A (0001) film of FeCo2 (about 12 Å thick ({111} on the underlying cubic axes), with Ir for the outermost Co) was studied in GGA-PBEsol, where its electron work function equals 5.3 eV.
When Tc (P63/mmc) is measured, the work function is 4.58 eV (polycrystal). A (0001) slab of hcp technetium [#194] (4.4 Å film) was studied in GGA-PBEsol, where its electron work function equals 4.8 eV.
Within GGA-PBE, a (010) slab of RhRu3 [#59] (8.6 Å film) is found to have an electron work function of 5.1 eV.
The (100) surface of W2Mo [C2/m] (9.5 Å film) was studied in r²SCAN+rVV10, where its electron work function equals 4.1 eV.
Within DFT-LDA, a (111) film of NbZn3 (about 9 Å thick) is found to have an electron work function of 4.0 eV.
Within r²SCAN, a (10-10) slab of ReNbSi [#189] (6.0 Å film) is found to have an electron work function of 4.5 eV.
Within HSE, a (100) slab of niobium diphosphide [#12] (11.6 Å film) is found to have an electron work function of 3.7 eV.
Within DFT-LDA, a (10-10) slab of VSc2N3 [#164] (5.2 Å film) is found to have an electron work function of 3.2 eV.
Within DFT-LDA, a (001) slab of VTa2C3 [#71] (18.6 Å film) is found to have an electron work function of 4.4 eV.
A sheet of TiSnS2Se2 [C2/m] (1 layer) was studied in PBE+rVV10L, where its electron work function equals 5.9 eV.
The (11-20) surface of Ag2CuAl [P3m1] (4.2 Å film) was studied in GGA-PBEsol, where its electron work function equals 4.5 eV.
Within DFT-LDA, the (110) surface of Co2Cu2Al [Imm2] (6.2 Å film) is found to have an electron work function of 4.9 eV.
Within GGA-PBEsol, a (010) slab of TiGeSi [#15] (8.3 Å film) is found to have an electron work function of 4.5 eV.
A (010) slab of ordered W0.5Mo0.5GeSi [#38] (4.6 Å film) was studied in GGA-PBE, where its electron work function equals 4.4 eV.
Measurements on HfN (Fm-3m) find a work function of 3.7 eV. Within PW91, a (001) slab of rocksalt hafnium mononitride (6.8 Å film) is found to have an electron work function of 2.4 eV.
A (100) slab of MnKP [#129] (9.5 Å film) was studied in GGA-PBE (remark: not the ground state), where its electron work function equals 2.9 eV.
Within GGA-PBEsol, the (001) surface of Ti2NbN3 [I4/mmm] (6.5 Å film) is found to have an electron work function of 3.1 eV.
A (110) slab of MoWTa [#107] (6.7 Å film) was studied in GGA-PBEsol, where its electron work function equals 4.8 eV.
A (11-20) slab of Si2CGe [#156] (3.5 Å film) was studied in GGA-PBEsol, where its electron work function equals 4.6 eV.
A (110) slab of ZnMn [#221] (4.2 Å film) was studied in DFT-LDA (remark: not the ground state), where its electron work function equals 4.0 eV.
Within RPBE, a (11-20) slab of CrTiC2 [#166] (8.8 Å film) (remark: doubtful) is found to have an electron work function of 4.1 eV.
Within GGA-PBEsol, the (110) surface of TiVGe4 [F222] (6.4 Å film) is found to have an electron work function of 4.4 eV.
A (100) slab of Hf2CSi [#31] (8.0 Å film) was studied in GGA-PBE, where its electron work function equals 4.0 eV.
A (100) slab of ordered Sc0.8Al0.2N [#12] (13.5 Å film) was studied in r²SCAN, where its electron work function equals 3.0 eV.